Computed values

the trigonal La$_{2}$O$_{3}$(01-11)/cubic LaN(100) heterointerface was studied in r2SCAN+rVV10 with HSE06 band edges, where its valence band offset (La$_{2}$O$_{3}$ relative to LaN) equals -2.65 eV and its conduction band offset (La$_{2}$O$_{3}$ relative to LaN) equals 1.98 eV.
Within r2SCAN, the Tl$_{3}$Ni/HfO$_{2}$ interface (remark: a learned potential made the glass) is found to have a metal work function after separation from the dielectric of 3.53 eV and an unrelaxed work of adhesion of 0.332 J m-2.
the IrO$_{2}$(110)–single-layer GaTe interface was studied in r2SCAN+rVV10 with HSE06 band edges (remark: this method failed a lab check: a barrier's change between two contacts, against spectra), where its electron injection barrier equals 1.25 eV and its hole injection barrier equals 0.869 eV.
P-3m1 AgScSe2(10-10) on P21/m PbTi3O7(001) was studied in r2SCAN+rVV10, where its interfacial work of separation equals 1.31 J m-2, its shortest film–substrate distance equals 1.99 angstrom and its interfacial dipole energy equals 1.70 eV.
Within r2SCAN+rVV10, B2 VTc(100)/orthorhombic LaAsTe(101) is found to have a shortest film–substrate distance of 2.49 angstrom and an interfacial dipole energy of 0.112 eV.
tetragonal AgZr$_{4}$ (I4/mmm, No. 139) was studied in r2SCAN, where its formation energy from the elements equals -0.03 eV atom⁻¹.
trigonal BeF$_{2}$(10-11)/cubic AlAs(110) was studied in r2SCAN+rVV10, where its interfacial work of separation equals 0.644 J m-2, its shortest film–substrate distance equals 1.81 angstrom and its interfacial dipole energy equals 0.740 eV.
Within r2SCAN+rVV10 with HSE06 band edges, Cm ScAl3N4(010) [wurtzite (11-20)] on Pmc21 InGaN2(010) [wurtzite (10-10)] is found to have a valence band offset (ScAl$_{3}$N$_{4}$ relative to InGaN$_{2}$) of -0.674 eV and a conduction band offset (ScAl$_{3}$N$_{4}$ relative to InGaN$_{2}$) of 2.77 eV.
the GaS/PtSeTe vdW heterojunction was studied in r2SCAN+rVV10, where its E$_{bind}$ equals 12.9 meV/Å^2, its d$_{interlayer}$ equals 3.74 angstrom and its interface dipole potential step equals -0.0347 eV.
Within r2SCAN+rVV10 with HSE06 band edges, the orthorhombic BiInO$_{3}$(010)/rhombohedral Ba$_{2}$BiSbO$_{6}$(10-14) heterointerface, coincidence cell 2 is found to have a valence band offset (BiInO$_{3}$ relative to Ba$_{2}$BiSbO$_{6}$) of -0.677 eV and a conduction band offset (BiInO$_{3}$ relative to Ba$_{2}$BiSbO$_{6}$) of 0.460 eV.
Within r2SCAN+rVV10, L12 NbIr$_{3}$(110)/bcc W(110) is found to have an interfacial work of separation of 5.95 J m-2, a shortest film–substrate distance of 2.51 angstrom and a contact potential difference V$_{CPD}$ of -0.373 eV.
C2/c Cu6Sn5(100) on Fm-3m HfO2(110) was studied in r2SCAN+rVV10 with HSE06 band edges (remark: this method failed a lab check: a barrier's change between two metals on one substrate), where its electron injection barrier equals 2.26 eV and its hole injection barrier equals 3.17 eV.